Task: estimate the RPBE result for interstitial O at the Σ75 (3 -4 0)/(2 -11 10) 52.2° asymmetric grain boundary in CsCl-type NiAl (number 3 of 141 candidate sites, most stable first, ranked by a machine-learned force field, solute areal density 0.81 nm⁻²) (remark: not checked against measurements; may depend on the cell's size).
Answer: energy of segregation from the most favourable site in bulk NiAl (negative if exothermic) -1.71 eV